| compound | symmetry | theory | atomic volume [Å^3/atom] |
|---|---|---|---|
| Sr3InO | Pm-3m | revTPSS | 28.1 |